Computed values

PBEsol predicts that Lu2TaNbO8 (Immm) (-1.2% uniaxial strain along [001]) has a hole mass (harmonic mean over directions) of 1.435 m_e, an energy relative to the unstrained cell of 1.958 meV/atom and a uniaxial stress, positive in tension of -3.889 GPa. PBE gives Al₃As₂In₃P₄ (Cm, monoclinic) a hole mass (harmonic mean over directions) of 0.201 m_e. r2SCAN gives O₃ScY (R-3c, rhombohedral) a hole mass (harmonic mean over directions) of 0.793 m_e. vdW-DF-C09 gives Ge₃O₈Si (P2/m, monoclinic) (P = 10 GPa) a hole mass (harmonic mean over directions) of 1.237 m_e. PBEsol gives CdMgO₃Zn (P3m1, trigonal) (-3% equibiaxial strain in (0001)) a hole mass (harmonic mean over directions) of 1.021 m_e, an energy relative to the unstrained cell of 18.76 meV/atom and a mean in-plane stress, positive in tension of -9.518 GPa. PBE predicts that HfLa₄O₁₂Zr₂ (R-3, rhombohedral) (+1% uniaxial deformation along [11-20]) has a hole mass (harmonic mean over directions) of 1.103 m_e. RPBE predicts that CuPt-ordered AsGa₂P (R3m, rhombohedral) has a hole mass (harmonic mean over directions) of 0.103 m_e. PBEsol predicts that NaHZnSiO4 (P212121) (+0.75% biaxial strain in the (100) plane) (remark: doubtful) has a hole mass (harmonic mean over directions) of 2.092 m_e. PBE+D3(BJ) gives MoTe₈W₃ (Pmm2, orthorhombic) (remark: doubtful) a hole mass (harmonic mean over directions) of 1.345 m_e. PBEsol predicts that SrHfO3 (Amm2) (remark: doubtful) has a hole mass (harmonic mean over directions) of 1.154 m_e. GLLB-SC predicts that O₆SnSr₂Ti (I4/m, tetragonal) (+1% equibiaxial strain in (001)) (remark: doubtful) has a hole mass (harmonic mean over directions) of 1.732 m_e. PBE predicts that Mg₄O₈SiSn (P2/m, monoclinic) has a hole mass (harmonic mean over directions) of 2.262 m_e. r2SCAN predicts that CaO₆SrZr₂ (Cmmm, orthorhombic) has a hole mass (harmonic mean over directions) of 1.281 m_e. PBE predicts that cubic BaO₃Zr (-1.5% equibiaxial strain in (001)) (remark: doubtful) has a hole mass (harmonic mean over directions) of 1.226 m_e. r2SCAN predicts that alpha-BrSe (P = 2 GPa) has a hole mass (harmonic mean over directions) of 0.466 m_e. PBE gives K₃NaO₈S₂ (P-3m1, trigonal) (P = 5 GPa) (remark: doubtful) a hole mass (harmonic mean over directions) of 3.809 m_e.